DFT results

A15 W3Si (Pm-3n), neutral H interstitial, 32-atom cell, Si-rich
functional: mBEEF
remark: doubtful: it includes the strain energy of another functional's geometry
defect formation enthalpy ΔH<sub>f</sub>: 1.39 eV

Ge<sub>5</sub>Se<sub>6</sub> (C2/m, no. 12)
functional: r²SCAN
calculated band gap E<sub>g</sub>: 0.00 eV

NbScAs (P4/nmm, no. 129), Mo<sub>Nb</sub>, 1-in-8 replacement
functional: optB88-vdW
DOS near E<sub>F</sub> (about ±0.4 eV): 0.648 states/eV per atom

CoSnMgF<sub>6</sub>(11-20) slab (P312, no. 149), d<sub>slab</sub> = 10.6 Å
functional: r²SCAN
remark: doubtful: two programs disagree under PBEsol
surface energy: 0.41 J m⁻²

ZnTe, P<sub>Zn</sub>, 1-in-16 replacement
functional: HSE06
remark: doubtful: it includes the strain energy of another functional's geometry
substitutional energy: 4.03 eV

Hf4Ru7Si6 (Im-3m), neutral Ru vacancy (6-fold site), 34-atom cell
functional: optB86b-vdW
DOS near E<sub>F</sub> (about ±0.4 eV): 0.706 states/eV per atom

Rb3Mn2Br7 (I4/mmm), (001) surface, 13.6 Å film
functional: LDA
remark: not the ground state
VBM depth below vacuum: 3.61 eV

CuCo<sub>3</sub>Nb<sub>2</sub> (R-3m, no. 166), neutral Co<sub>Nb</sub>, pure-element reservoirs, 24-atom supercell
functional: r2SCAN+rVV10
remark: doubtful: it includes the strain energy of another functional's geometry
defect formation enthalpy ΔH<sub>f</sub>: -1.63 eV

Zr<sub>2</sub>Hf<sub>3</sub>CN<sub>4</sub> (I4/mmm, no. 139), Bi<sub>Zr</sub>, 1-in-10 replacement
functional: r2SCAN+SOC
remark: doubtful
DOS near E<sub>F</sub> (about ±0.4 eV): 0.256 states/eV per atom

1T-TiTe<sub>2</sub> (P-3m1, no. 164)
functional: HSE06
DOS near E<sub>F</sub> (about ±0.4 eV): 0.292 states/eV per atom

Rb<sub>2</sub>TeAt<sub>6</sub> (I4/m, no. 87)
functional: r2SCAN+SOC
m<sub>e</sub>*: 0.36 m0

Ti3GaC (R-3m)
functional: HSEsol
DOS near E<sub>F</sub> (about ±0.4 eV): 0.435 states/eV per atom